DFT results

Formula, Case, Theory, Remark, Alloy formation energy referenced to the corresponding PbO and PbS sheets [meV per atom]
Pb4SO3, isolated sheet, MACE-MPA-0 (machine-learned potential), doubtful: the cell and its end members may not have kept one structure, 70.51
Pb4S3O, isolated sheet, RPBE, doubtful: the cell and its end members may not have kept one structure, 92.71